DFT results

One NH3 molecule in organosilicate glass (SiCOH) with CH2 as a quarter of its bridges (modelled as Si32C16O48H32) (at one cell's bottleneck, centred 1.67 Å from the nearest atom of the undisturbed glass, closest contact H to O 2.08 Å) was studied in rev-vdW-DF2 on r2SCAN+rVV10 geometries (remark: not checked against measurements; the glass is a bond-switching model), where its barrier to permeation (highest point of the easiest path through the glass, relative to the free gas) equals 0.12 eV and its barrier to diffusion (highest point of the easiest path through the glass, relative to the lowest site) equals 0.53 eV.
Within transition-state theory on HSE06-D3(BJ)//r2SCAN+rVV10, the reaction N-H* + Ru(dmpd)2 → N-Ru(dmpd)* + Hdmpd (Ru(dmpd)2 = bis(2,4-dimethylpentadienyl)ruthenium) on non-crystalline Si3N4 with 4.3 surface NH2 and 4.3 surface NH per square nanometer (1.16 nm² cell, gas at 10 Pa) (remark: r2SCAN+rVV10 missed its lab check on sticking probabilities; its edge-sharing tetrahedra may be unusually reactive; one patch of a glass that a learned potential made; the slab has a lower form) is found to have a Arrhenius activation energy of the reaction from the adsorbed state (250 °C) of 1.17 eV, a log10 of the rate constant of the reaction from the adsorbed state in s⁻¹ (250 °C) of 0.4, a log10 of the reverse rate constant in s⁻¹ (250 °C) of 8.7 and a log10 of the reaction probability per collision (250 °C) of -9.0.
Cu self-diffusion along the Σ27 (115)[1-10] symmetric tilt grain boundary in fcc Cu was studied in r²SCAN (remark: this method missed its lab check; may depend on the cell's width), where its migration barrier of the Cu self-interstitial (along [55-2]) equals 0.68 eV.
Interstitial Ni in beta-Ga2O3 in C2/m was studied in r2SCAN with HSE06 band edges (remark: a lower state may be missing; less sure for a partly filled d or f shell; an unsure finite-size correction; the carriers may be the host's own; a charge may not be stable; the host's gap may be too narrow), where its transition level above valence band (+4/+3) equals 0.78 eV and its transition level below conduction band (+4/+3) equals 3.41 eV.
inward O diffusion at Rh(110) (1.6 O atoms/nm², from its most stable site up to 2.15 Å deep to that 2.15 to 4.3 Å deep) was studied in r2SCAN+rVV10 on rescaled rev-vdW-DF2 geometries, where its overall barrier (without zero-point energy) equals 1.35 eV.
Within transition-state theory on HSE06-D3(BJ)//r2SCAN+rVV10, HfCl4 adsorbed on a full inhibitor layer of CF3COOH (bound by CF3COOH + OH* → C2O2F3* + H2O; 3.4 per nm²), less one molecule per cell, on a-SiO2 with a surface OH coverage of 4.1 per nm² (1.45 nm² cell) (remark: not checked against measurements; one patch of a glass that a learned potential made; the slab has a lower form; with estimated vibrations) is found to have a Arrhenius activation energy of molecular desorption (250 °C) of 0.91 eV, a log10 of the rate constant of molecular desorption in s⁻¹ (150 °C) of 6.9, a log10 of the rate constant of molecular desorption in s⁻¹ (250 °C) of 9.0 and a log10 of the rate constant of molecular desorption in s⁻¹ (350 °C) of 10.4.
Within HISS, oxygen interstitial near the heterointerface of an amorphous Al2O3 film on amorphous InGaZnO4 (0.8 Å into the amorphous InGaZnO4 from interface 1, bonded to 1 O at charge +2, bonded to 1 Al + 1 Ga + 1 Zn at charge -2) (remark: one site in one model; a metastable level in HSE06; the same calculation in HSE06 missed its lab check) is found to have a transition level above valence band of amorphous InGaZnO4 (+1/0) of 2.01 eV.
Within B2GP-PLYP-D3(BJ)//ωB97X-D3(BJ), the gas-phase dissociative ionization e⁻ + IrCl(CO)3 → IrCl(CO)2⁺ + CO + 2 e⁻ (remark: not checked against measurements) is found to have a thermochemical threshold energy at 0 K of 11.19 eV.
Within r2SCAN+rVV10//rev-vdW-DF2, the reaction Al(N(CH3)2)F2* → Al(N(CH3)2)F* + F* on Al/Ir-terminated IrAl(110) (remark: the same calculation in rev-vdW-DF2 missed its lab check) is found to have an activation barrier from the adsorbed reactant of 1.00 eV and an energy of the transition state relative to the gas-phase reactant of -1.90 eV.
Within B2GP-PLYP-D3(BJ)//ωB97X-D3(BJ), the gas-phase dissociative electron attachment e⁻ + SiH2(NHMe2) → SiH(NHMe2) + H⁻ (remark: not checked against measurements) is found to have a thermochemical threshold energy at 0 K of 2.74 eV.
Within one-shot HSE06 on r2SCAN+rVV10 orbitals and geometries, an unsupported 8-cation-layer (101) slab cleaved from ferroelectric o-ZrO2 (Pca21) (polar axis c, with 1 × (O²⁻ added on the positive face and O²⁻ taken off on the negative face) per 37 Å² cell) (remark: not checked against measurements; the k-mesh can miss a band edge) is found to have an ionisation energy (polarization's positive face) of 7.25 eV, an ionisation energy (polarization's negative face) of 6.04 eV, an electron affinity (polarization's positive face) of 2.59 eV, an electron affinity (polarization's negative face) of 1.38 eV and a calculated band gap (counting any surface states) of 4.66 eV.
Within HSE06 ΔSCF on r2SCAN geometries, an O atom (of a hydroxyl; neighbours Ga at 1.92 Å (which has 5 O), Ga at 2.04 Å (5 O); H at 0.973 Å; 0.97 Å from the defect) at interstitial H (charge +1; as a hydroxyl; nearest metals Ga at 2.4 Å, Ga at 2.4 Å, Ga at 2.7 Å, Ga at 2.8 Å and Ga at 3.0 Å) in amorphous In-Ga oxide (In:Ga = 1:2) (remark: a learned potential made the glass; includes a lasting rearrangement of the glass; without the cell's charged background, about 0.2 eV higher per unit of positive charge) is found to have a core-level O 1s binding-energy shift (relative to its element's mean in the defect-free film) of 0.96 eV.